Simulation summary

Within PBE0-D3(BJ)//ωB97X-D3(BJ), gas-phase AlCl₃(NH₃) fragmenting into AlCl₂(NH₃) and atomic chlorine (remark: not checked against measurements) is found to have a bond cleavage energy at 0 K of 5.21 eV.
the gas-phase dissociation Ta(NEt2) → Ta + NEt2 was studied in ωB97M-V//ωB97X-D3(BJ) (remark: not checked against measurements; an atom's spin-orbit lowering may be too small), where its bond cleavage energy at 0 K equals 3.35 eV.
Within PBE0-D3(BJ)//ωB97X-D3(BJ), the gas-phase dissociation BEt3 → BEt2 + C2H5 (remark: not checked against measurements) is found to have a bond cleavage energy at 0 K of 4.09 eV.
Within B2GP-PLYP-D3(BJ)//ωB97X-D3(BJ), the gas-phase dissociation LaS → La + S (remark: not checked against measurements; includes a large, rough spin-orbit shift; spin-contaminated; an atom's spin-orbit lowering may be too small) is found to have a bond cleavage energy at 0 K of 5.89 eV.
the Si(SH)₂ + SH dissociation channel of the isolated Si(SH)₃ molecule was studied in CCSD(T)//ωB97X-D3(BJ) (remark: not checked against measurements), where its bond cleavage energy at 0 K equals 1.88 eV.
Within ωB97M-V//ωB97X-D3(BJ), the gas-phase dissociation C2F → CF + C (parent molecule: fluoroethynyl radical) (remark: not checked against measurements) is found to have a bond cleavage energy at 0 K of 5.26 eV.
Within CCSD(T)//ωB97X-D3(BJ), the gas-phase dissociation IrI(CO)3 → Ir(CO)3 + I (remark: not checked against measurements) is found to have a bond cleavage energy at 0 K of 3.01 eV.
gas-phase WCl₄Br fragmenting into WCl₃Br and atomic chlorine was studied in ωB97M-V//ωB97X-D3(BJ) (remark: not checked against measurements), where its bond cleavage energy at 0 K equals 2.63 eV.
the gas-phase dissociation WH2Cl3 → WH2Cl2 + Cl was studied in ωB97M-V//ωB97X-D3(BJ) (remark: not checked against measurements; a structure keeps a stray imaginary mode), where its bond cleavage energy at 0 K equals 3.48 eV.
the gas-phase dissociation RuI(CO)2 → Ru(CO)2 + I was studied in CCSD(T)//ωB97X-D3(BJ) (remark: not checked against measurements), where its bond cleavage energy at 0 K equals 2.69 eV.
the gas-phase dissociation InMe2(OAc) → InMe(OAc) + CH3 was studied in r2SCAN-D4//ωB97X-D3(BJ) (remark: not checked against measurements), where its bond cleavage energy at 0 K equals 2.49 eV.
the reaction CF₂BrCF₂Br(g) → 2 CF₂Br(g) (parent molecule: 1,2-dibromotetrafluoroethane) was studied in CCSD(T)//ωB97X-D3(BJ) (remark: not checked against measurements), where its bond cleavage energy at 0 K equals 3.79 eV.
Within PBE0-D3(BJ)//ωB97X-D3(BJ), the gas-phase dissociation Rh(hfac)(cod) → Rh(cod) + hfac (cod: 1,5-cyclooctadiene, hfac: hexafluoroacetylacetonato) (remark: not checked against measurements) is found to have a bond cleavage energy at 0 K of 4.65 eV.
Within B2GP-PLYP-D3(BJ)//ωB97X-D3(BJ), gas-phase CF₂ClCF₂Cl fragmenting into CF₂ClCF₂ and atomic chlorine (parent molecule: 1,2-dichlorotetrafluoroethane) (remark: not checked against measurements) is found to have a bond cleavage energy at 0 K of 3.45 eV.
the gas-phase dissociation CFCl → CCl + F was studied in PBE0-D3(BJ)//ωB97X-D3(BJ) (remark: not checked against measurements), where its bond cleavage energy at 0 K equals 4.89 eV.
Within B2GP-PLYP-D3(BJ)//ωB97X-D3(BJ), the gas-phase dissociation Ta(NMe2)2 → Ta(NMe2) + NMe2 (remark: not checked against measurements; spin-contaminated) is found to have a bond cleavage energy at 0 K of 4.08 eV.